Computed values

With LAK on r²SCAN geometries, we obtain for 3C-SiC (F-43m) with In on 6.25% of the C sites (3.0×10²¹ cm⁻³) (periodic array of neutral dopants, at the undoped r2SCAN lattice, no spin-orbit coupling) (remark: not checked against measurements; the valence band edge is ill-defined) a theoretical mean energy of the In p level in the gap (above the valence band edge) of 1.48 eV, a theoretical bottom of the In p level in the gap (above the valence band edge) of 1.02 eV, a theoretical top of the In p level in the gap (above the valence band edge) of 1.93 eV, a filling of the In p level in the gap of 85 % and a share on In of the In p level in the gap of 32 %.